Computed values

strontium zirconium niobium oxide Sr2ZrNbO6 (P4/mmm) by GGA-PBEsol -> density of states within about 0.2 eV of the Fermi level 0.225 states/eV per atom
Na3Bi2 intermetallic (C2/c), uniaxial [100] strain of -2.4% by LDA (remark: doubtful) -> density of states within about 0.2 eV of the Fermi level 0.275 states/eV per atom
cobalt nickel silicide CoNiSi2 (Pmn21) by GGA-PBE -> density of states within about 0.2 eV of the Fermi level 0.352 states/eV per atom
Ti4Al3Ru (Im-3m) by GGA-PBEsol -> density of states within about 0.2 eV of the Fermi level 1.204 states/eV per atom, spin polarisation near the Fermi level 7.94 %, largest spin moment on one atom 0.246 μB